We ran PBEsol on a neutral monovacancy in Mo (molybdenum) (supercell of 32 atoms) (remark: doubtful) and found that its density of electronic states g(E) within roughly 0.4 eV on either side of the Fermi level is 0.629 states/eV per atom.

We ran PBE+D3(BJ) on Sb substituting for Se (next to 2 Hf and 1 Zr) in Hf2ZrSe4Te2 (C2/m) (25% Sb) and found that its density of electronic states g(E) within roughly 0.4 eV on either side of the Fermi level is 0.366 states/eV per atom.